Computed values

- triclinic Be₄Br₆ICl in P1: SevenNet-l3i5+D3(BJ) (machine-learned potential) formation energy from the elements -1.18 eV per atom
- monoclinic AlKS₂ in C2/c: DFT (PBEsol) formation energy from the elements -1.30 eV per atom
- monoclinic Sn₂Sb₂Te₅ in Cm: r2SCAN meta-GGA formation energy from the elements -0.16 eV per atom
- Cs2AgF5 in P4/mmm: PET-MAD-S 1.6 (machine-learned potential) formation energy from the elements -2.18 eV per atom
- monoclinic InAgTe₂O₈ in C2/m: DFT (PBEsol) formation energy from the elements -0.87 eV per atom
- tetragonal Mo₃HfN₄ in I4/mmm: DFT (PBEsol) formation energy from the elements -0.65 eV per atom
- rhombohedral InNb₂C in R3m: DFT (PBEsol) formation energy from the elements -0.52 eV per atom
- cubic InAg₂Zr in F4̄3m: PET-OMAD-S (machine-learned potential) formation energy from the elements -0.12 eV per atom